Computed values

Ir₃Ni₃GeSi₂ (P6̄) (under biaxial strain of -1.5% in the (0001) plane) was studied in PET-OMat-S (machine-learned potential), where its atomic volume equals 12.6 Å³ per atom.